Computed values

r2SCAN meta-GGA run on Ca5Mg2Ga (Pbam) finished: L* value = 86, a* = -2, colour coordinate b* = 7, C* value in CIELAB color space = 8
r2SCAN meta-GGA run on Sr2Rh2Zn3 (C2/m) finished: L* value = 78, a* = 0.00, colour coordinate b* = 4, C* value in CIELAB color space = 4
r2SCAN meta-GGA run on Ca2Au5Si2 (P4/mmm) finished: L* value = 82, a* = 0.00, colour coordinate b* = 0.00, C* value in CIELAB color space = 1
r2SCAN meta-GGA run on NiCu3Ga2 (C2/m) finished: L* value = 80, a* = 0.00, colour coordinate b* = 2, C* value in CIELAB color space = 2
r2SCAN meta-GGA run on Y2Cu2SnSi (P-6m2) finished: L* value = 74, a* = 5, colour coordinate b* = 17, C* value in CIELAB color space = 18
r2SCAN meta-GGA run on HfCuAu (P4/mmm) finished: L* value = 76, a* = 0.00, colour coordinate b* = 2, C* value in CIELAB color space = 2
r2SCAN meta-GGA run on Mg8RuGa2 (C2/m) finished: L* value = 84, a* = -1, colour coordinate b* = -3, C* value in CIELAB color space = 3
r2SCAN meta-GGA run on Nb6Mo5Zn (Immm) finished: L* value = 83, a* = 0.00, colour coordinate b* = 4, C* value in CIELAB color space = 4
r2SCAN meta-GGA run on Ti2AlGe3 (Amm2) finished: L* value = 76, a* = 0.00, colour coordinate b* = -1, C* value in CIELAB color space = 1
r2SCAN meta-GGA run on Nd2Zn17 (R-3m) finished: L* value = 82, a* = 1, colour coordinate b* = -6, C* value in CIELAB color space = 6
r2SCAN meta-GGA run on TaNb3Ru4 (P4/mmm) finished: L* value = 79, a* = 2, colour coordinate b* = -5, C* value in CIELAB color space = 5
r2SCAN meta-GGA run on Pd4CuAl3 (P4/mmm) finished: L* value = 83, a* = 1, colour coordinate b* = 19, C* value in CIELAB color space = 19
r2SCAN meta-GGA run on La2ScPd4Ga3 (P-4m2) finished: L* value = 78, a* = -2, colour coordinate b* = 11, C* value in CIELAB color space = 11
r2SCAN meta-GGA run on Mg2Ir2In (P4/mbm) finished: L* value = 79, a* = 4, colour coordinate b* = 10, C* value in CIELAB color space = 11
r2SCAN meta-GGA run on Ba3Ni2Ga9 (Immm) finished: L* value = 79, a* = 0.00, colour coordinate b* = 6, C* value in CIELAB color space = 6
r²SCAN+rVV10 run on InGa2Se4 (P-42m) finished: L* value = 45, a* = -2, colour coordinate b* = -19, C* value in CIELAB color space = 19
r2SCAN meta-GGA run on Hf2MnRh (Fm-3m) finished: L* value = 77, a* = 2, colour coordinate b* = 1, C* value in CIELAB color space = 3
r2SCAN meta-GGA run on TaVCrRu (F-43m) finished: L* value = 83, a* = 1, colour coordinate b* = 0.00, C* value in CIELAB color space = 1
r2SCAN meta-GGA run on EuPdCd (Pnma) finished: L* value = 78, a* = 1, colour coordinate b* = 4, C* value in CIELAB color space = 4
r2SCAN meta-GGA run on Ta5W4 (I4/mmm) finished: L* value = 78, a* = 0.00, colour coordinate b* = 2, C* value in CIELAB color space = 2
r2SCAN meta-GGA run on Sr3Mg4Pt4 (Immm) finished: L* value = 78, a* = 4, colour coordinate b* = 7, C* value in CIELAB color space = 9
r2SCAN meta-GGA run on V2WMo (F-43m) finished: L* value = 81, a* = -1, colour coordinate b* = 3, C* value in CIELAB color space = 3
r2SCAN meta-GGA run on TaW3B4 (Pmm2) finished: L* value = 78, a* = 3, colour coordinate b* = 2, C* value in CIELAB color space = 3
r2SCAN meta-GGA run on TiNbMnCo (P4mm) finished: L* value = 80, a* = 0.00, colour coordinate b* = -3, C* value in CIELAB color space = 3
r²SCAN+rVV10 run on Ba2GeBi5 (I4mm) finished: L* value = 82, a* = -3, colour coordinate b* = 3, C* value in CIELAB color space = 4
r2SCAN meta-GGA run on SrPtGa (Pnma) finished: L* value = 76, a* = -4, colour coordinate b* = 4, C* value in CIELAB color space = 6
r2SCAN meta-GGA run on Ni8GaGe2 (C2/m) finished: L* value = 79, a* = 2, colour coordinate b* = 7, C* value in CIELAB color space = 7
r2SCAN meta-GGA run on Y3Sc2S7 (C2/m) finished: L* value = 50, a* = -2, colour coordinate b* = -9, C* value in CIELAB color space = 9
r2SCAN meta-GGA run on YAg2Zn (Cmcm) finished: L* value = 86, a* = -3, colour coordinate b* = 12, C* value in CIELAB color space = 13
r2SCAN meta-GGA run on Cu6Au2Al (C2/m) finished: L* value = 87, a* = 2, colour coordinate b* = 12, C* value in CIELAB color space = 12
r2SCAN meta-GGA run on cobalt monogermanide (P6_3/mmc) finished: L* value = 73, a* = 2, colour coordinate b* = 9, C* value in CIELAB color space = 9
r2SCAN meta-GGA run on Dy2ReB6 (Pbam) finished: L* value = 70, a* = -1, colour coordinate b* = 0.00, C* value in CIELAB color space = 1